{"formula": "reaction Ir(MeCp)(chd)* → Ir(MeCp)* + chd* on Ir(111) precovered with 1.2 (MeCp) per nm²", "case": "1.61 nm² cell, chd: 1,3-cyclohexadiene", "xc": "harmonic transition-state theory on optB88-vdW//rev-vdW-DF2", "remark": "the same calculation in rev-vdW-DF2 missed its lab check on clean surfaces' barriers; the path may rise further; any barrier to entering the layer is left out; only an estimate, as no saddle converged; may be too fast, as any rise to the separated fragments isn't counted", "log10 of the reaction probability per collision from the gas (300 °C, if the layer doesn't block it)": -4.4}
{"formula": "the reaction CH3CH(CH3)OH* → CH3CH(CH3)O* + H* on Mo(110) precovered with 5.3 I per nm²", "case": "1.12 nm² cell", "xc": "harmonic transition-state theory on optB88-vdW//rev-vdW-DF2", "remark": "the same calculation in rev-vdW-DF2 missed its lab check on clean surfaces' barriers; any barrier to entering the layer is left out; may be too fast, as any rise to the separated fragments isn't counted", "log10 of the reaction probability per collision from the gas (300 °C, if the layer doesn't block it)": -1.1}
{"formula": "the reaction CH3CH(CH3)OH* → CH3CH(CH2)OH* + H* on Ru(0001) precovered with 2.9 PF3 per nm²", "case": "1.02 nm² cell", "xc": "harmonic transition-state theory on r2SCAN+rVV10//rev-vdW-DF2", "remark": "the same calculation in rev-vdW-DF2 missed its lab check on clean surfaces' barriers; any barrier to entering the layer is left out; may be too fast, as any rise to the separated fragments isn't counted", "log10 of the reaction probability per collision from the gas (300 °C, if the layer doesn't block it)": 0.0}
{"formula": "the reaction Rh(EtCp)(chd)* → Rh(chd)* + (EtCp)* on Rh(111) precovered with 7.6 O per nm²", "case": "1.57 nm² cell, chd: 1,3-cyclohexadiene", "xc": "harmonic transition-state theory on optB88-vdW//rev-vdW-DF2", "remark": "the same calculation in rev-vdW-DF2 missed its lab check on clean surfaces' barriers; the layer has a lower arrangement that the search missed; counts from the reactant's rearranged layer; the top may be too high, as its layer is in a higher form than the reactant's; the search may have missed a lower arrangement of the layer; any barrier to entering the layer is left out; DFT didn't follow the whole path; may be too fast, as any rise to the separated fragments isn't counted", "log10 of the reaction probability per collision from the gas (300 °C, if the layer doesn't block it)": -3.5}